Calculated properties

## tetragonal La2Y2Sn2O (I4/mmm, No. 139)
hybrid DFT (HSE06) results
remark: doubtful: it includes the strain energy of another functional's geometry
formation energy: -1.5 eV per atom

## rhombohedral Ge3Sb2SeTe5 (R3m, No. 160)
vdW-DF3-opt1 results
formation energy: -0.1 eV per atom

## double perovskite Sr2AlTaO6 (Fm-3m)
DFT (r2SCAN) results
formation energy: -3.4 eV per atom

## trigonal BaCoIrO6 (P312, No. 149)
mBEEF results
formation energy: -1.5 eV per atom

## tetragonal CaScAs (P4/nmm, No. 129)
DFT (PBEsol) results
formation energy: -1.0 eV per atom

## tetragonal YSbO4 (I4_1/a, No. 88)
DFT (r2SCAN) results
formation energy: -2.6 eV per atom

## rhombohedral LaPtNiZn (R3m, No. 160)
DFT-LDA results
formation energy: -0.6 eV per atom

## rhombohedral NiWF6 (R-3, No. 148)
DFT (PBEsol) results
formation energy: -2.1 eV per atom